Calculated properties

| crystal | space group | system | functional | remark | highest zone-center phonon [cm-1] |
|---|---|---|---|---|---|
| cubic Ti3GeO | Pm-3m | - | DFT-PBEsol | without LO-TO splitting | 620 |
| monoclinic C7H10O5 | P2_1 | external pressure of 6 GPa | rVV10 | without LO-TO splitting | 3131 |
| tetragonal Pb6ZnBa | P4/mmm | - | DFT-PBEsol | without LO-TO splitting | 110 |
| rhombohedral AlZnAg2Sc4 | R-3m | - | PET-OMat-S (machine-learned potential) | without LO-TO splitting | 268 |
| Sc5Ag4Al | P4/mmm | - | DFT (LDA) | without LO-TO splitting | 279 |
| monoclinic NbHfSe2Te2 | Cm | - | rVV10 | without LO-TO splitting | 227 |
| triclinic C16H11IO | P1 | - | rVV10 | without LO-TO splitting | 3141 |
| cubic PtCo4W | F-43m | - | DFT-PBEsol | without LO-TO splitting | 427 |
| orthorhombic NiTiSi2 | Cmcm | - | DFT-PBEsol | without LO-TO splitting | 522 |
| orthorhombic ZnBe2SSe2 | Cmc2_1 | - | PET-MAD-S 1.6 (machine-learned potential) | without LO-TO splitting | 549 |
| monoclinic AuNCO | Pm | - | rev-vdW-DF2 | without LO-TO splitting | 2114 |
| ScAg3As2O8 | C2/m | - | MACE-MPA-0 (machine-learned potential) | without LO-TO splitting | 829 |
| orthorhombic Sn2CoCu4Ag | Pmm2 | - | PET-OMat-S (machine-learned potential) | without LO-TO splitting | 218 |
| monoclinic C8H18N2O4 | C2/m | - | HSE06+D3(BJ) | without LO-TO splitting | 3170 |
| orthorhombic AlNi2B2 | Cmmm | - | DFT-PBEsol | without LO-TO splitting | 890 |
| hexagonal Pt2YSb | P6_3/mmc | - | PET-OMat-S (machine-learned potential) | without LO-TO splitting | 154 |
| rhombohedral Pb3K | R-3m | - | PET-OMAD-S (machine-learned potential) | without LO-TO splitting | 129 |
| tetragonal In2CoS4 | I-4 | - | MACE-MPA-0 (machine-learned potential) | without LO-TO splitting | 292 |
| Hf2GeSiO8 | P-4m2 | +0.5% biaxial strain in the (001) plane | DFT-PBEsol | without LO-TO splitting | 832 |
| Pb4HgSe5 | I4/mmm | - | GFN1-xTB (tight binding) | without LO-TO splitting | 182 |
| cubic V2U | Fd-3m | +4.5% [001] uniaxial strain, lateral dimensions fixed | DFT-PBEsol | without LO-TO splitting | 315 |
| orthorhombic In4RuIrBa2 | Amm2 | - | PET-OMat-S (machine-learned potential) | without LO-TO splitting | 159 |
| BaMoSbO6 | P-31c | - | PET-OMat-S (machine-learned potential) | without LO-TO splitting | 686 |
| trigonal Hg2RaP2 | P-3m1 | - | PET-MAD-S 1.6 (machine-learned potential) | without LO-TO splitting | 234 |